Relaxed structures from a DFT study of these cases:
- MoCl5 adsorbed on a full inhibitor layer of butanethiol (bound by BuSH → C4H9S* + ½ H2; 5.3 per nm²) on W(110), with half a layer of O in threefold hollows (2×1)
- the reaction [C4H9S]* + MoCl5 → Cl* + [C4H9S]MoCl4 at a full inhibitor layer of butanethiol (bound by BuSH → C4H9S* + ½ H2; 5.3 per nm²) on W(110), with half a layer of O in threefold hollows (2×1)
- the reaction MoCl5 → MoCl4* + Cl* at a full inhibitor layer of butanethiol (bound by BuSH → C4H9S* + ½ H2; 5.3 per nm²) on W(110), with half a layer of O in threefold hollows (2×1)
- MoCl5 adsorbed on a full inhibitor layer of butanethiol (bound by BuSH → C4H9S* + ½ H2; 5.3 per nm²), less one molecule per cell, on W(110), with half a layer of O in threefold hollows (2×1)
- the reaction [C4H9S]* + MoCl5 → Cl* + [C4H9S]MoCl4* at a full inhibitor layer of butanethiol (bound by BuSH → C4H9S* + ½ H2; 5.3 per nm²), less one molecule per cell, on W(110), with half a layer of O in threefold hollows (2×1)
- the reaction MoCl5 → MoCl4* + Cl* at a full inhibitor layer of butanethiol (bound by BuSH → C4H9S* + ½ H2; 5.3 per nm²), less one molecule per cell, on W(110), with half a layer of O in threefold hollows (2×1)

They can include metastable forms and reference structures, such as a clean host or a free molecule. Learned potentials proposed many of the starting structures, and made any amorphous part.

A slab (C32Cl5H72MoO12S8W96, net moment 2.1 μB), relaxed in r2SCAN+rVV10 with the first 48 atoms held:
226
Lattice="13.7798 0 0 -3.9889 12.308 0 0 0 30" pbc="T T F"
W 4.714 0.513 6
W 11.604 0.513 6
W 0.363 1.538 6
W 7.253 1.538 6
W 2.901 2.564 6
W 9.791 2.564 6
W 5.439 3.59 6
W 12.329 3.59 6
W 1.088 4.615 6
W 7.978 4.615 6
W 3.626 5.641 6
W 10.516 5.641 6
W -0.725 6.667 6
W 6.165 6.667 6
W 1.813 7.692 6
W 8.703 7.692 6
W -2.538 8.718 6
W 4.351 8.718 6
W 0 9.744 6
W 6.89 9.744 6
W 2.538 10.77 6
W 9.428 10.77 6
W -1.813 11.795 6
W 5.077 11.795 6
W 0 0 8.235
W 6.89 0 8.235
W 2.538 1.026 8.235
W 9.428 1.026 8.235
W 5.077 2.051 8.235
W 11.967 2.051 8.235
W 0.725 3.077 8.235
W 7.615 3.077 8.235
W 3.264 4.103 8.235
W 10.154 4.103 8.235
W -1.088 5.128 8.235
W 5.802 5.128 8.235
W 1.45 6.154 8.235
W 8.34 6.154 8.235
W 3.989 7.18 8.235
W 10.879 7.18 8.235
W -0.363 8.205 8.235
W 6.527 8.205 8.235
W 2.176 9.231 8.235
W 9.066 9.231 8.235
W -2.176 10.257 8.235
W 4.714 10.257 8.235
W 0.363 11.282 8.235
W 7.253 11.282 8.235
W 2.897 2.557 10.441
W 3.61 5.675 10.44
W 4.337 8.741 10.439
W 4.7 0.517 10.504
W 11.6 0.528 10.46
W 0.34 1.533 10.477
W 7.223 1.549 10.516
W 9.795 2.564 10.475
W 5.424 3.595 10.5
W 12.312 3.583 10.479
W 1.064 4.611 10.457
W 7.979 4.619 10.488
W 10.492 5.648 10.509
W -0.728 6.67 10.463
W 6.172 6.674 10.456
W 1.793 7.698 10.471
W 8.687 7.69 10.487
W -2.553 8.711 10.463
W -0.007 9.747 10.497
W 6.88 9.77 10.456
W 2.531 10.775 10.475
W 9.427 10.773 10.469
W -1.823 11.797 10.501
W 5.061 11.81 10.47
W 0.726 3.044 12.594
W 3.1 4.147 12.618
W 5.733 5.061 12.642
W 3.993 7.169 12.61
W 7.218 11.268 12.613
W 6.833 0.068 12.688
W 2.444 0.95 12.673
W 9.493 1.058 12.749
W 7.611 3.083 12.731
W 10.11 4.168 12.677
W -1.047 5.173 12.737
W 1.394 6.186 12.716
W 10.854 7.173 12.721
W -0.43 8.269 12.667
W 6.389 8.276 12.667
W 2.215 9.245 12.747
W 9.01 9.174 12.705
W -2.269 10.23 12.689
W 4.641 10.272 12.727
W 11.965 2.044 12.76
W 0.362 11.285 12.768
W 9.629 12.306 12.774
W 4.869 2.072 12.859
W 8.171 6.225 12.855
O -0.752 3.428 13.846
O 4.13 5.509 13.786
O 2.466 7.488 13.846
O 7.859 1.363 13.862
O 5.996 3.449 13.884
O 11.114 5.473 13.885
O 9.293 7.555 13.946
O 0.585 9.546 13.873
O 7.444 9.657 13.863
O 9.932 10.586 13.864
O -1.317 11.611 13.888
O 5.699 11.6 13.856
S 8.621 4.473 14.506
S 5.396 0.377 14.606
S 3.203 2.811 14.6
S 6.505 6.855 14.617
Cl -1.897 8.561 14.643
S 0.036 6.122 14.727
S 10.635 1.881 14.824
S 3.332 10.111 14.768
Cl 0.402 0.798 15.188
H 7.551 12.003 15.442
H 4.179 7.953 15.542
H 0.952 4.026 15.561
H 4.67 4.469 15.569
H 7.432 0.694 15.836
C 11.149 0.548 15.999
C 4.168 3.61 16.003
C 0.472 4.892 16.014
C 3.707 8.808 16.025
H 6.768 8.679 16.123
C 6.404 0.625 16.182
H 4.903 2.847 16.233
H 12.327 3.982 16.17
H 10.295 4.494 16.206
C 9.228 4.711 16.224
C 7.076 7.633 16.195
H 8.165 7.621 16.222
H 1.864 7.723 16.162
H 9.089 5.778 16.402
H 5.251 11.944 16.392
H 6.086 1.614 16.508
H 11.979 0.99 16.553
H 1.201 5.415 16.632
H 4.44 9.283 16.687
S 9.651 9.905 16.729
C -0.744 4.495 16.827
C 2.438 8.424 16.775
Mo -2.496 11.538 16.815
C 10.045 0.126 16.948
H 1.793 9.296 16.904
Cl 3.247 0.815 16.974
H 7.385 3.89 16.998
H 8.755 2.802 17.062
H 2.989 4.994 17.132
H 5.328 6.787 17.112
C 8.461 3.845 17.204
C 3.355 3.97 17.229
H -1.243 5.392 17.217
H 2.957 11.126 17.191
H 1.223 11.415 17.16
H 2.488 3.317 17.339
C 6.396 6.885 17.332
C 2.193 11.902 17.271
H 9.613 1.006 17.441
H 6.783 5.863 17.376
H 6.949 10.57 17.533
H 0.16 2.686 17.552
H 11.14 7.72 17.606
Cl -0.957 10 17.715
C -0.337 3.567 17.969
H 3.324 6.908 18.031
H 9.557 7.074 18.008
C 6.618 11.496 18.017
C 2.734 7.824 18.146
H 11.477 2.679 18.206
C 10.339 7.76 18.349
H 5.055 4.555 18.418
H 0.817 6.829 18.402
C 9.788 9.183 18.406
H 7.521 11.942 18.447
H 4.637 2.853 18.527
C 4.211 3.86 18.487
H 0.405 4.067 18.601
C 8.738 4.295 18.637
H 6.154 8.58 18.621
Cl 0.543 0.182 18.696
C 6.26 0.222 18.66
H 5.532 1.036 18.718
C 6.573 7.571 18.682
H 3.367 8.518 18.714
H 4.717 10.715 18.725
H 7.248 0.67 18.803
C 12.264 3.125 18.823
H 9.816 4.404 18.778
H 8.315 5.294 18.781
H 8.79 9.232 18.845
C 1.466 7.53 18.937
H 7.638 7.691 18.884
H 10.439 9.815 19.006
H 0.89 8.444 19.095
C 5.618 11.191 19.121
H 11.829 3.971 19.36
H 7.102 3.189 19.541
H 8.66 2.364 19.614
H 12.57 2.38 19.558
H 11.319 6.295 19.569
H 5.305 12.105 19.632
C 8.176 3.342 19.68
H 2.92 5.095 19.72
H 4.861 6.695 19.702
C 10.889 7.294 19.697
H 2.657 10.665 19.71
H 0.957 11.14 19.657
C 3.409 4.119 19.753
C 5.936 6.817 19.842
C 1.976 11.52 19.759
H 2.632 3.36 19.87
H 1.693 7.099 19.914
H 6.044 10.525 19.875
H 6.369 5.82 19.954
H -2.061 7.952 19.973
H 4.043 4.093 20.642
H 9.022 6.601 20.573
H 8.336 3.723 20.69
H 2.078 11.968 20.749
C 9.856 7.265 20.817
H 6.092 7.352 20.782
H 9.444 8.258 21.008
H 10.297 6.91 21.749

A slab (C32H72O12S8W96), relaxed in r2SCAN+rVV10 with the first 48 atoms held:
220
Lattice="13.7798 0 0 -3.9889 12.308 0 0 0 27.5" pbc="T T F"
W 4.714 0.513 6
W 11.604 0.513 6
W 0.363 1.538 6
W 7.253 1.538 6
W 2.901 2.564 6
W 9.791 2.564 6
W 5.439 3.59 6
W 12.329 3.59 6
W 1.088 4.615 6
W 7.978 4.615 6
W 3.626 5.641 6
W 10.516 5.641 6
W -0.725 6.667 6
W 6.165 6.667 6
W 1.813 7.692 6
W 8.703 7.692 6
W -2.538 8.718 6
W 4.351 8.718 6
W 0 9.744 6
W 6.89 9.744 6
W 2.538 10.77 6
W 9.428 10.77 6
W -1.813 11.795 6
W 5.077 11.795 6
W 0 0 8.235
W 6.89 0 8.235
W 2.538 1.026 8.235
W 9.428 1.026 8.235
W 5.077 2.051 8.235
W 11.967 2.051 8.235
W 0.725 3.077 8.235
W 7.615 3.077 8.235
W 3.264 4.103 8.235
W 10.154 4.103 8.235
W -1.088 5.128 8.235
W 5.802 5.128 8.235
W 1.45 6.154 8.235
W 8.34 6.154 8.235
W 3.989 7.18 8.235
W 10.879 7.18 8.235
W -0.363 8.205 8.235
W 6.527 8.205 8.235
W 2.176 9.231 8.235
W 9.066 9.231 8.235
W -2.176 10.257 8.235
W 4.714 10.257 8.235
W 0.363 11.282 8.235
W 7.253 11.282 8.235
W 11.582 0.53 10.438
W 2.893 2.567 10.437
W 3.611 5.678 10.444
W 4.706 0.521 10.487
W 0.337 1.545 10.453
W 7.223 1.553 10.52
W 9.795 2.572 10.478
W 5.425 3.598 10.499
W 12.32 3.587 10.492
W 1.067 4.616 10.466
W 7.98 4.623 10.49
W 10.5 5.655 10.518
W -0.717 6.665 10.473
W 6.176 6.676 10.464
W 1.797 7.702 10.482
W 8.69 7.702 10.498
W -2.542 8.712 10.463
W 4.339 8.738 10.45
W -0.008 9.75 10.507
W 6.871 9.761 10.461
W 2.535 10.773 10.478
W 9.427 10.772 10.459
W -1.819 11.798 10.468
W 5.054 11.812 10.472
W 2.417 0.92 12.615
W 0.752 3.016 12.634
W 3.105 4.171 12.609
W 5.739 5.046 12.643
W 3.999 7.145 12.628
W 7.197 11.258 12.594
W 9.621 12.259 12.64
W 6.822 0.072 12.69
W 7.609 3.074 12.744
W 10.105 4.156 12.685
W 1.385 6.198 12.745
W 10.865 7.148 12.686
W -0.431 8.27 12.721
W 6.392 8.262 12.704
W 9.028 9.182 12.714
W -2.27 10.216 12.723
W 4.635 10.279 12.741
W 0.356 11.272 12.734
W 9.493 1.055 12.753
W 11.993 2.022 12.755
W 4.861 2.071 12.826
W -1.02 5.164 12.763
W 2.236 9.244 12.766
W 8.153 6.208 12.877
O 4.178 5.494 13.833
O 7.858 1.348 13.879
O -0.746 3.395 13.871
O 5.98 3.43 13.895
O 11.121 5.471 13.874
O 2.478 7.491 13.877
O 9.321 7.55 13.921
O 0.619 9.565 13.894
O 7.459 9.674 13.86
O 9.908 10.731 13.882
O -1.319 11.65 13.859
O 5.708 11.605 13.867
S 3.07 2.703 14.52
S 8.625 4.472 14.534
S 5.337 0.413 14.589
S -1.894 8.682 14.621
S 10.682 1.885 14.808
S 0.069 6.075 14.818
S 6.606 6.946 14.753
S 3.363 10.128 14.822
H 7.698 12.029 15.295
H 1 3.922 15.462
H 4.257 7.944 15.453
H 4.9 3.625 15.765
H -0.835 10.473 15.79
H 7.313 0.6 15.94
C 11.368 0.571 15.902
H 8.58 7.708 15.937
C 3.837 3.56 16.004
H 3.431 4.572 15.981
C 0.606 4.776 16.01
C 3.874 8.804 15.999
H 7.278 8.885 15.985
H 10.393 4.437 16.139
C 7.51 7.826 16.109
C -1.155 9.482 16.113
C 6.259 0.766 16.16
C 9.341 4.703 16.215
H 1.894 8.044 16.241
H 6.106 1.833 16.342
H 12.442 3.94 16.274
H 12.262 1.017 16.351
H 9.259 5.774 16.411
H -0.279 8.895 16.394
H 5.522 11.978 16.452
H 1.42 5.226 16.585
H 4.698 9.238 16.575
H 10.577 9.71 16.736
H -1.778 12.238 16.749
C -0.54 4.343 16.906
C 2.704 8.407 16.882
C 10.364 0.14 16.954
H 8.729 2.804 16.985
H 1.917 11.155 17.008
H 3.863 1.785 17.2
C 8.593 3.863 17.23
H 7.516 4.06 17.163
C -2.225 9.528 17.197
H 0.316 2.424 17.327
C 3.545 2.826 17.286
C 1.776 12.2 17.292
H -0.953 5.207 17.443
H 3.427 6.441 17.354
H 2.32 9.28 17.419
H 7.409 10.626 17.39
H 4.69 0.022 17.455
H 9.979 1.016 17.492
H 2.468 2.798 17.464
H 7.093 6.195 17.463
C 7.067 7.291 17.459
H -3.38 12.068 17.45
H 6.023 7.564 17.641
H -2.287 8.55 17.685
C -2.312 12.013 17.677
C -0.082 3.274 17.895
C 3.077 7.329 17.894
C 7.002 11.476 17.948
H 1.032 6.677 18.227
C -1.958 10.633 18.22
H 11.746 2.405 18.263
H 5.327 3.469 18.308
H 7.604 0.129 18.367
H 1.911 0.493 18.396
H 7.858 11.959 18.433
C 4.244 3.472 18.48
H 0.752 3.666 18.49
H 3.953 4.526 18.549
H 8.965 7.456 18.463
H 3.925 7.668 18.502
H 8.001 8.91 18.534
H 5.172 10.471 18.548
H -0.907 10.605 18.528
C 6.531 0.198 18.574
C 9.095 4.155 18.64
C 7.939 7.819 18.596
H 10.181 4.035 18.659
C 12.599 2.789 18.828
C 1.909 6.975 18.808
H 6.344 1.236 18.867
H 8.902 5.205 18.876
C 6.019 10.991 19.005
H -2.549 10.436 19.12
H 1.619 7.836 19.415
H 12.956 1.987 19.478
H 8.677 2.208 19.496
H 12.239 3.599 19.467
H 2.158 6.157 19.488
H 2.414 10.532 19.462
H 5.617 11.83 19.579
H 4.201 1.704 19.737
C 8.461 3.261 19.695
H 7.373 3.376 19.708
H 6.49 10.304 19.711
C 2.178 11.569 19.717
C 3.919 2.759 19.786
H 1.11 11.617 19.944
H 2.846 2.801 19.994
C 7.407 7.412 19.963
H 7.353 6.324 20.06
H 6.397 7.8 20.116
H 4.442 3.207 20.633
H 2.724 11.819 20.629
H 8.833 3.497 20.694
H 8.038 7.789 20.772

A slab (C32H72O12S8W96), relaxed in r2SCAN+rVV10 with the first 48 atoms held:
220
Lattice="13.7798 0 0 -3.9889 12.308 0 0 0 27.5" pbc="T T F"
W 4.714 0.513 6
W 11.604 0.513 6
W 0.363 1.538 6
W 7.253 1.538 6
W 2.901 2.564 6
W 9.791 2.564 6
W 5.439 3.59 6
W 12.329 3.59 6
W 1.088 4.615 6
W 7.978 4.615 6
W 3.626 5.641 6
W 10.516 5.641 6
W -0.725 6.667 6
W 6.165 6.667 6
W 1.813 7.692 6
W 8.703 7.692 6
W -2.538 8.718 6
W 4.351 8.718 6
W 0 9.744 6
W 6.89 9.744 6
W 2.538 10.77 6
W 9.428 10.77 6
W -1.813 11.795 6
W 5.077 11.795 6
W 0 0 8.235
W 6.89 0 8.235
W 2.538 1.026 8.235
W 9.428 1.026 8.235
W 5.077 2.051 8.235
W 11.967 2.051 8.235
W 0.725 3.077 8.235
W 7.615 3.077 8.235
W 3.264 4.103 8.235
W 10.154 4.103 8.235
W -1.088 5.128 8.235
W 5.802 5.128 8.235
W 1.45 6.154 8.235
W 8.34 6.154 8.235
W 3.989 7.18 8.235
W 10.879 7.18 8.235
W -0.363 8.205 8.235
W 6.527 8.205 8.235
W 2.176 9.231 8.235
W 9.066 9.231 8.235
W -2.176 10.257 8.235
W 4.714 10.257 8.235
W 0.363 11.282 8.235
W 7.253 11.282 8.235
W 1.073 4.623 10.447
W -2.545 8.723 10.444
W 4.719 0.521 10.477
W 11.593 0.53 10.451
W 7.234 1.549 10.511
W 0.343 1.558 10.477
W 2.904 2.572 10.462
W 9.794 2.562 10.47
W 5.43 3.6 10.505
W 12.319 3.59 10.468
W 7.98 4.623 10.481
W 3.61 5.663 10.463
W 10.494 5.654 10.505
W -0.732 6.669 10.451
W 6.172 6.677 10.459
W 1.798 7.692 10.483
W 8.686 7.704 10.506
W 4.335 8.735 10.451
W -0.014 9.744 10.501
W 6.872 9.771 10.47
W 2.536 10.763 10.472
W 9.422 10.78 10.452
W -1.823 11.801 10.499
W 5.063 11.802 10.476
W 2.492 0.962 12.647
W 5.757 5.049 12.639
W 4.002 7.148 12.627
W 7.256 11.236 12.634
W 13.62 0.011 12.701
W 6.842 0.055 12.681
W 11.911 2.069 12.74
W 0.731 3.041 12.656
W 7.629 3.064 12.724
W 3.103 4.139 12.702
W 10.107 4.153 12.679
W -1.053 5.125 12.724
W 1.376 6.181 12.687
W 10.887 7.164 12.67
W 6.393 8.229 12.707
W -0.506 8.265 12.67
W 9.053 9.161 12.665
W -2.275 10.266 12.719
W 4.616 10.265 12.74
W 0.394 11.278 12.715
W 9.499 1.021 12.756
W 2.203 9.214 12.767
W 4.897 2.081 12.859
W 8.154 6.185 12.878
O 4.202 5.534 13.829
O 7.444 9.621 13.834
O -1.229 11.616 13.828
O 7.868 1.347 13.877
O 0.93 1.383 13.856
O -0.78 3.41 13.895
O 6.034 3.453 13.887
O 11.102 5.484 13.853
O 2.447 7.445 13.853
O 9.385 7.564 13.912
O 0.493 9.545 13.864
O 5.716 11.567 13.868
S 8.643 4.468 14.548
S 5.385 0.371 14.561
S -0.094 6.354 14.624
S 10.032 10.776 14.628
S 10.643 1.903 14.812
S 3.362 2.853 14.789
S 6.654 6.948 14.778
S 3.345 10.072 14.827
H 4.049 7.823 15.369
H 1.256 4.578 15.506
H 7.361 11.973 15.471
H 4.673 4.685 15.654
C 4.015 8.758 15.923
H 7.389 8.928 15.934
H -1.739 11.136 15.94
C 11.282 0.629 15.977
C 0.64 5.337 15.99
H 8.635 7.699 15.958
H 1.096 0.162 16.089
H 6.589 1.697 16.125
C 4.402 3.71 16.057
H 10.425 4.361 16.141
C 7.569 7.865 16.105
C -2.788 11.381 16.1
H 7.093 0 16.19
C 6.231 0.667 16.174
H 5.318 3.134 16.165
H -1.147 4.191 16.186
C 9.399 4.72 16.21
H 5.038 9.061 16.156
H 12.292 0.948 16.26
H 9.407 5.802 16.358
H 1.289 6.019 16.547
H 9.346 0.283 16.826
C -0.443 4.705 16.847
H 2.109 8.624 16.905
H 8.615 2.913 17.044
H 4.297 0.906 17.082
C 10.348 0.56 17.175
H 7.536 4.288 17.199
H 2.739 4.392 17.229
C 3.171 8.62 17.18
C 5.252 0.416 17.305
H 0.679 2.923 17.256
C 8.588 3.986 17.259
H 10.594 9.655 17.309
C -3.356 10.738 17.348
C 3.679 3.86 17.379
H -1.002 5.48 17.385
H 9.338 10.875 17.378
H 1.047 11.65 17.363
H 7.136 6.316 17.543
C 7.085 7.407 17.469
H 10.256 1.554 17.628
H 3.374 7.636 17.626
H 6.027 7.666 17.595
H 3.342 10.683 17.739
H 3.417 2.883 17.803
C 0.142 3.689 17.829
H 6.782 10.866 17.812
H 4.775 5.622 17.923
H 12.081 2.58 18.076
C 3.462 9.701 18.21
C 6.832 11.878 18.231
C 4.541 4.646 18.363
H 6.009 1.994 18.54
H 5.504 4.138 18.486
H 0.887 4.173 18.469
H 8.94 7.711 18.52
H 7.898 9.113 18.507
H 4.518 9.632 18.499
H 7.887 12.072 18.456
H 1.084 0.09 18.637
C 5.785 0.926 18.638
C 7.892 8.023 18.608
H -1.645 11.182 18.576
C -2.732 11.315 18.615
C -0.923 3.035 18.696
H 10.191 3.968 18.684
C 9.136 4.256 18.657
H 6.74 0.438 18.865
H 9.11 5.334 18.852
H 1.525 9.707 19.174
H -0.503 2.252 19.332
H 12.375 3.768 19.348
H 4.954 11.841 19.319
C 2.579 9.605 19.444
C 6.022 11.959 19.518
H 3.852 1.203 19.581
H 8.389 2.436 19.569
H 2.931 5.36 19.624
C 8.374 3.515 19.747
C 3.88 4.827 19.721
C 4.806 0.709 19.784
H 7.327 3.828 19.78
H 2.7 8.638 19.939
H 10.656 9.595 19.876
C -3.292 10.675 19.879
H 0.611 11.954 19.928
H 10.152 0.622 20.001
C 7.338 7.635 19.971
H 9.41 10.837 19.955
H 7.329 6.548 20.096
H 6.307 7.984 20.083
H 3.671 3.86 20.187
H 2.814 10.383 20.174
H 6.317 11.185 20.229
H 4.514 5.398 20.403
H 5.196 1.105 20.724
H 8.806 3.699 20.732
H 7.926 8.063 20.785
H -2.827 11.086 20.777

A slab (C32Cl5H72MoO12S8W96, net moment 2.4 μB), relaxed in r2SCAN+rVV10 with the first 48 atoms held:
226
Lattice="13.7798 0 0 -3.9889 12.308 0 0 0 30" pbc="T T F"
W 4.714 0.513 6
W 11.604 0.513 6
W 0.363 1.538 6
W 7.253 1.538 6
W 2.901 2.564 6
W 9.791 2.564 6
W 5.439 3.59 6
W 12.329 3.59 6
W 1.088 4.615 6
W 7.978 4.615 6
W 3.626 5.641 6
W 10.516 5.641 6
W -0.725 6.667 6
W 6.165 6.667 6
W 1.813 7.692 6
W 8.703 7.692 6
W -2.538 8.718 6
W 4.351 8.718 6
W 0 9.744 6
W 6.89 9.744 6
W 2.538 10.77 6
W 9.428 10.77 6
W -1.813 11.795 6
W 5.077 11.795 6
W 0 0 8.235
W 6.89 0 8.235
W 2.538 1.026 8.235
W 9.428 1.026 8.235
W 5.077 2.051 8.235
W 11.967 2.051 8.235
W 0.725 3.077 8.235
W 7.615 3.077 8.235
W 3.264 4.103 8.235
W 10.154 4.103 8.235
W -1.088 5.128 8.235
W 5.802 5.128 8.235
W 1.45 6.154 8.235
W 8.34 6.154 8.235
W 3.989 7.18 8.235
W 10.879 7.18 8.235
W -0.363 8.205 8.235
W 6.527 8.205 8.235
W 2.176 9.231 8.235
W 9.066 9.231 8.235
W -2.176 10.257 8.235
W 4.714 10.257 8.235
W 0.363 11.282 8.235
W 7.253 11.282 8.235
W 11.591 0.531 10.445
W 1.075 4.627 10.448
W 4.337 8.737 10.445
W 4.718 0.519 10.481
W 7.232 1.55 10.514
W 0.345 1.562 10.462
W 2.904 2.568 10.454
W 9.79 2.564 10.467
W 5.429 3.596 10.501
W 12.318 3.596 10.472
W 7.981 4.621 10.481
W 3.607 5.665 10.458
W 10.496 5.652 10.507
W -0.724 6.667 10.465
W 6.169 6.672 10.453
W 1.798 7.697 10.474
W 8.69 7.702 10.503
W -2.542 8.723 10.471
W -0.017 9.747 10.507
W 6.873 9.77 10.463
W 2.538 10.769 10.465
W 9.427 10.776 10.452
W -1.825 11.798 10.503
W 5.065 11.802 10.472
W 2.485 0.941 12.64
W 0.732 3.021 12.638
W 5.747 5.042 12.635
W 3.994 7.14 12.619
W 7.248 11.246 12.628
W 13.622 0.016 12.68
W 6.845 0.056 12.68
W 11.899 2.065 12.729
W 7.634 3.073 12.734
W 3.105 4.115 12.691
W 10.117 4.163 12.674
W 1.379 6.151 12.737
W 10.885 7.169 12.711
W -0.424 8.248 12.658
W 6.372 8.224 12.685
W 2.227 9.224 12.75
W 9.011 9.165 12.663
W 4.628 10.28 12.732
W 0.375 11.271 12.722
W 9.487 1.026 12.755
W -1.024 5.128 12.762
W -2.336 10.281 12.798
W 4.891 2.09 12.864
W 8.159 6.195 12.858
O 0.924 1.384 13.845
O 4.18 5.52 13.813
O 7.405 9.612 13.825
O 7.86 1.348 13.882
O -0.797 3.369 13.868
O 6.035 3.451 13.893
O 11.124 5.47 13.88
O 2.451 7.474 13.852
O 9.314 7.558 13.893
O 0.579 9.54 13.854
O -1.235 11.63 13.871
O 5.717 11.58 13.869
S 5.372 0.371 14.54
S 8.646 4.473 14.525
S 9.876 10.887 14.637
S 6.621 6.905 14.732
Cl -1.855 8.508 14.661
S 10.625 1.913 14.799
S 3.351 2.853 14.772
S 0.096 6.012 14.81
S 3.357 10.108 14.814
H 4.102 7.873 15.323
H 1.056 3.865 15.446
H 7.373 11.999 15.487
H 5.261 3.861 15.888
H 3.854 4.908 15.883
C 4.105 8.806 15.879
H 7.348 8.853 15.95
C 11.252 0.653 15.986
C 0.648 4.715 15.99
H 8.586 7.614 15.976
H 5.141 9.118 16.035
H -1.913 11.243 15.978
C 4.186 3.885 16.067
C 7.517 7.784 16.1
C -2.968 11.464 16.131
H 0.895 0.242 16.152
H 7.124 0.286 16.171
C 6.111 0.689 16.202
H 10.35 4.318 16.194
C 9.318 4.665 16.231
H 12.241 1.004 16.299
H 6.159 1.779 16.268
H 12.49 3.865 16.284
H 9.31 5.739 16.425
H 1.455 5.188 16.559
H 9.323 0.195 16.802
H 8.5 2.821 16.949
C -0.486 4.282 16.901
H 2.28 8.677 17.011
H 4.196 0.375 17.118
H 7.412 4.185 17.109
C 10.292 0.563 17.16
C 8.462 3.885 17.208
C 3.359 8.657 17.193
H 1.265 11.288 17.184
C 5.238 0.072 17.276
H 0.345 2.349 17.349
H 10.471 9.698 17.299
H 9.138 10.837 17.328
C 10.23 10.766 17.345
H -0.895 5.146 17.435
C 6.991 7.292 17.435
C 3.811 3.43 17.462
H 7.099 6.205 17.502
H 5.916 7.487 17.511
H 10.116 1.564 17.568
H 2.724 3.35 17.553
H 3.575 7.658 17.594
H 4.208 2.433 17.663
Cl -0.419 8.885 17.694
H 3.597 10.702 17.793
C -0.007 3.231 17.9
H 6.832 10.932 17.909
C 3.759 9.705 18.22
H 3.888 5.399 18.32
C 6.831 11.967 18.267
H 11.813 2.452 18.396
H 0.858 3.621 18.444
H 5.417 4.549 18.359
H 4.839 9.627 18.399
C 4.338 4.416 18.502
H 7.647 9.031 18.523
H 7.876 12.224 18.471
C 8.938 4.104 18.641
H 8.783 7.703 18.559
C 7.714 7.941 18.61
C -3.019 11.355 18.648
H 0.733 0.118 18.683
C 5.685 0.495 18.675
H 5.859 1.577 18.689
H 9.996 3.833 18.713
H -1.927 11.28 18.657
H 6.652 0.037 18.905
C 12.7 2.839 18.904
H 8.892 5.174 18.874
H 8.164 2.244 19.439
Cl 1.245 6.253 19.401
H 1.935 9.68 19.378
H 4.964 11.935 19.374
H 12.394 3.704 19.497
C 3.011 9.565 19.536
H 3.725 0.671 19.576
H 13.053 2.067 19.592
H 7.078 3.617 19.648
C 6.031 12.084 19.556
C 4.66 0.128 19.739
C 8.128 3.314 19.657
Cl 11.37 6.658 19.742
Mo -0.436 7.776 19.67
H 0.439 11.37 19.715
H 10.405 9.581 19.843
C 4.054 3.976 19.931
C 7.143 7.496 19.949
C 10.184 10.652 19.87
H 9.097 10.76 19.908
H 10.146 0.768 19.998
H 6.087 7.771 20.033
H 3.178 8.58 19.978
H 2.982 3.844 20.093
H 7.208 6.41 20.063
H 4.542 3.025 20.156
H 3.315 10.317 20.267
H 6.348 11.345 20.295
H 5.017 0.368 20.742
H 8.508 3.463 20.669
H 4.409 4.714 20.653
H 7.678 7.951 20.784
H -3.182 11.051 20.796
Cl -0.524 9.11 21.514
